Simulation summary

When glassy Si0.76H0.24 (density 2.240 g/cm³) is calculated with r²SCAN+rVV10 (remark: a learned potential made the glass; this method failed its lab check; its conductivities tend to be low), the Allen-Feldman thermal conductivity at 300 K is 0.586 W/(m K) and the thermal diffusivity at 300 K is 0.327 mm²/s.

When glassy In0.74Si0.26O1.63 is calculated with r²SCAN+rVV10 (remark: a learned potential made the glass; this method failed its lab check; its conductivities tend to be low), the Allen-Feldman thermal conductivity at 300 K is 0.679 W/(m K) and the thermal diffusivity at 300 K is 0.286 mm²/s.

When glassy C0.78H0.22 (density 2.332 g/cm³) is calculated with r²SCAN+rVV10 (remark: a learned potential made the glass; this method failed its lab check; its conductivities tend to be low), the Allen-Feldman thermal conductivity at 300 K is 1.55 W/(m K) and the thermal diffusivity at 300 K is 0.832 mm²/s.

We ran r²SCAN+rVV10 on glassy Hf0.91Sc0.09OxNy (N/(N+O) = 0.29) (remark: a learned potential made the glass; this method failed its lab check; its conductivities tend to be low) and found that its Allen-Feldman thermal conductivity at 300 K is 0.828 W/(m K) and its thermal diffusivity at 300 K is 0.333 mm²/s.

We ran r²SCAN+rVV10 on glassy In0.6Ga0.35Sn0.05O1.525 (remark: a learned potential made the glass; this method failed its lab check; its conductivities tend to be low) and found that its Allen-Feldman thermal conductivity at 300 K is 0.795 W/(m K) and its thermal diffusivity at 300 K is 0.311 mm²/s.

When glassy Se27Si17Te56 is calculated with r²SCAN+rVV10 (remark: a learned potential made the glass; this method failed its lab check; its conductivities tend to be low), the Allen-Feldman thermal conductivity at 300 K is 0.120 W/(m K) and the thermal diffusivity at 300 K is 0.107 mm²/s.

When glassy Si0.77C0.15H0.08 (density 2.190 g/cm³) is calculated with r²SCAN+rVV10 (remark: a learned potential made the glass; this method failed its lab check; its conductivities tend to be low), the Allen-Feldman thermal conductivity at 300 K is 0.657 W/(m K) and the thermal diffusivity at 300 K is 0.390 mm²/s.

We ran r²SCAN+rVV10 on amorphous Si73H27 at 2.068 g/cm³ (remark: a learned potential made the glass; this method failed its lab check; its conductivities tend to be low) and found that its Allen-Feldman thermal conductivity at 300 K is 0.552 W/(m K) and its thermal diffusivity at 300 K is 0.324 mm²/s.